Calculated properties

formula; symmetry; case; functional; result
InAs; -; (110) film, about 9 Å thick, with P for the outermost As; PBE+D3(BJ); ionization potential 5.09 eV
GeSiCSn; P3m1; -; PBE; volume 19.4 Å³ per atom